Computed values

When the complex formed by a silicon dopant on a lanthanum site and a native oxygen interstitial (Si(La)–O(i)) in hexagonal lanthana (space group No. 164) (charge -1, at a 4-fold site of O, C1 but nearly Cs symmetry) is calculated with RPBE at r2SCAN's lattice (remark: the structure may be metastable in r2SCAN), the mean distance from Si to 4 O neighbours (for the defect's Si) is 1.675 Å.

When the complex formed by a molybdenum dopant on an indium site and a silicon dopant on an indium site (MoIn–SiIn) in bixbyite indium(III) oxide (space group No. 206) (charge +2, C1 symmetry) is calculated with r²SCAN, the mean distance from Si to 4 O neighbours (for the defect's Si) is 1.693 Å and the net spin moment is 2 μB.

We ran HSE06 at r2SCAN's lattice on the complex formed by a silicon dopant on a hafnium site and a tantalum dopant on a hafnium site (SiHf–TaHf) in o-hafnia (space group No. 29) (charge +1, C1 symmetry) (remark: the structure may be metastable in r2SCAN) and found that its mean distance from Si to 4 O neighbours (for the defect's Si) is 1.667 Å.

When Si on Ga's site next to interstitial O in beta-Ga2O3 (space group C2/m) (charge +1, at a 4-fold site of Ga and a 3-fold site of O, Cs symmetry) is calculated with RPBE at r2SCAN's lattice, the mean distance from Si to 4 O neighbours (for the defect's Si) is 1.646 Å and the bond length O-O (at the defect) is 1.445 Å.

We ran PBEsol at r2SCAN's lattice on the complex formed by a gallium dopant on a hafnium site and a silicon dopant on a hafnium site (GaHf–SiHf) in HZO (HfZrO4) (space group No. 7) (polar orthorhombic phase, Hf and Zr in alternate (001) planes, charge -1, C1 symmetry) and found that its mean distance from Si to 4 O neighbours (for the defect's Si) is 1.673 Å.